Task: estimate the GLLB-SC result for Al2YScO6 (P-3m1, no. 164).
Answer: hole mass (harmonic mean over directions) 1.530 m_e

Q: What does WC give for zinc-blende SiGe (F-43m)?
A: The hole mass (harmonic mean over directions) is 0.145 m_e.

Task: estimate the r2SCAN meta-GGA result for MgSrBr4 (P4/mmm, no. 123).
Answer: hole mass (harmonic mean over directions) 0.818 m_e

Q: What does DFT (PBEsol) give for vacancy-ordered double perovskite cesium hexachlorostannate (ε = +2.4% along [001], all other strain components zero) (remark: doubtful)?
A: The hole mass (harmonic mean over directions) is 1.704 m_e.

Q: What does AM05 give for rock-salt NaBr (Fm-3m) (-1.2% biaxial strain in the (001) plane)?
A: The hole mass (harmonic mean over directions) is 1.013 m_e, the energy relative to the unstrained cell is 1.635 meV/atom and the mean in-plane stress, positive in tension is -0.573 GPa.

Q: What does DFT (PBEsol) give for a 2D sheet of germanium telluride (GeTe) (+3% in-plane biaxial strain)?
A: The hole mass (harmonic mean over directions) is 0.181 m_e, the energy relative to the unstrained cell is 14.70 meV/atom and the mean in-plane stress, positive in tension is 1.627 N/m.

Task: estimate the DFT (PBEsol) result for ordered Cd0.8Zn0.2Se (I-4m2, no. 119) (ε = +1.6% along [001], all other strain components zero).
Answer: hole mass (harmonic mean over directions) 0.138 m_e, energy relative to the unstrained cell 1.098 meV/atom and uniaxial stress, positive in tension 1.082 GPa

Q: What does PBE+D3 give for Al4B3P7 (Cm) (+1% biaxial strain in the (001) plane, other dimensions held)?
A: The hole mass (harmonic mean over directions) is 0.342 m_e.

Task: estimate the PW91 result for rock-salt lead selenide (Fm-3m, no. 225) (under biaxial strain of +0.8% in the (001) plane).
Answer: hole mass (harmonic mean over directions) 0.133 m_e, energy relative to the unstrained cell 1.471 meV/atom and mean in-plane stress, positive in tension 0.994 GPa
In experiments on unstrained PbSe (halite, Fm-3m), the hole mass is 0.34 m_e.

Q: What does DFT (PBE) give for ordered Al0.5In1.5O3 (R3, no. 146) (under biaxial strain of -2% in the (10-10) plane) (remark: doubtful)?
A: The hole mass (harmonic mean over directions) is 2.125 m_e.

Q: What does GFN1-xTB (tight binding) give for ordered W0.25Mo0.75S0.75Se1.25 (P3m1, no. 156) (under biaxial strain of -1.5% in the (0001) plane) (remark: doubtful: it relaxed to a cell whose proportions differ from the given one's by over 8%)?
A: The hole mass (harmonic mean over directions) is 1.189 m_e, the energy relative to the unstrained cell is 4.813 meV/atom and the mean in-plane stress, positive in tension is -2.792 GPa.

Task: estimate the DFT (PBE) result for Ag3CsO2 (P-3m1, no. 164).
Answer: hole mass (harmonic mean over directions) 0.768 m_e

Q: What does DFT (PBE) give for ordered Na0.75Li0.25Br0.25Cl0.75 (Ima2, no. 46) (remark: doubtful)?
A: The hole mass (harmonic mean over directions) is 2.156 m_e.

Task: estimate the DFT (PBE) result for HgSr2B2O6 (R-3m, no. 166) (under biaxial strain of -1% in the (0001) plane) (remark: doubtful).
Answer: hole mass (harmonic mean over directions) 1.316 m_e

Task: estimate the WC result for ordered KCl0.5Br0.5 (C2/m, no. 12).
Answer: hole mass (harmonic mean over directions) 1.601 m_e

Task: estimate the DFT (PBEsol) result for ordered Ge1.5Si1.5N4 (C2, no. 5) (ε = -4.5% along [001], all other strain components zero) (remark: doubtful).
Answer: hole mass (harmonic mean over directions) 1.277 m_e and energy relative to the unstrained cell 23.16 meV/atom